{"formula": "Pd3Se6S2", "sg": "R-3", "xc": "r2SCAN+rVV10", "magnetic moment per atom [μ_B/atom]": 0.0}
{"formula": "Ti₂FeMnO₆", "sg": "P1", "xc": "r2SCAN+U", "largest local moment [μB]": 4.13, "spontaneous magnetization [T]": 0.00, "energy by which FM order is favored over the best competing order [meV per magnetic atom]": -13}